r2SCAN predicts that La2MoO6 (I-42m) (remark: without LO-TO splitting) has a top zone-centre optical mode of 954 cm-1.